Crystal & System & Theory & Remark & Shortest S-Ta bond length between adsorbate and surface [Å] \\
\hline
MeSH adsorbed on bare θ-TaN(0001), ending in Ta & coverage 1.12 per nm², intact & vdW-DF2 & the surface is metastable, as it has a lower form; at best metastable, as a reacted form is lower in r2SCAN+rVV10 & 2.54 \\